DFT results

Within r2SCAN, an O atom (bonded to 1 In, 1 Ga and 1 Zn at 1.86 to 2.05 Å) in a-InGaZnO4 obtained at a quenching rate of 3 K ps⁻¹ (no defects, quench #5) (remark: such values missed their lab check; a learned potential made the glass) is found to have a ¹⁷O QCC (C_Q) of 4.63 MHz and an asymmetry parameter of the nuclear quadrupole interaction of 0.44.